Calculated properties

adsorbate-free Ir(111), C atom (in C3NiO3; bonded to O and Ni) of the adsorbed product of the step Ni(CO)4 → Ni(CO)3* + CO*, coverage 0.98 per nm² by r2SCAN+rVV10 (remark: the product may have lower forms) → bond length C-O 1.14 Å, bond length C-Ni 1.76 Å, height above the adsorbate-free surface's top heavy atom 3.6 Å
bixbyite-phase In2O3 (111) surface after fluorination (3.4 × 10¹⁴ bridging F atoms/cm²), C atom (in C5H7O2; bonded to O and 2 C; one of 2 alike) of reacted acetylacetone (enol) (split into C5H7O2 (on In) and H (on O)), coverage 0.56 per nm² by r2SCAN+rVV10 (remark: other products may be lower) → bond length C-O 1.28 Å, shortest bond length C-C 1.40 Å, longest bond length C-C 1.50 Å, height above the adsorbate-free surface's top heavy atom 1.3 Å
β-gallium sesquioxide, gallium interstitial next to carbon at the oxygen position, charge +3, at a 3-fold site of O, C1 symmetry by HSE06 at r2SCAN's lattice → bond length C-O (at the defect) 1.526 Å
adsorbate-free Cu(100), C atom (in C5O5W; bonded to O and W, and to Cu of the surface; one of 4 alike) of reacted W(CO)6 (split into C5O5W (on Cu) and CO (on Cu)), coverage 0.99 per nm² by r2SCAN+rVV10 (remark: other products may be lower) → bond length C-O 1.16 Å, bond length C-W 2.06 Å, bond length C-Cu (to the surface) 2.28 Å, height above the adsorbate-free surface's top heavy atom 2.4 Å
wurtzite ZnO(10-10) fluorinated to 11.9 F/nm², C atom (bonded to O and 2 C; one of 2 alike) of intact adsorbed acetylacetone (enol), coverage 0.75 per nm² by r2SCAN+rVV10 (remark: the surface is metastable, as it has a lower form; at best metastable, as a reacted form is lower; a bond of the surface opens) → bond length C-O 1.29 Å, shortest bond length C-C 1.40 Å, longest bond length C-C 1.49 Å, height above the adsorbate-free surface's top heavy atom 2.0 Å
pristine anatase TiO2(101), C atom (bonded to O and Mo; one of 6 alike) of intact adsorbed Mo(CO)6, coverage 0.86 per nm² by r2SCAN+rVV10 → bond length C-O 1.14 Å, bond length C-Mo 2.07 Å, height above the adsorbate-free surface's top heavy atom 4.5 Å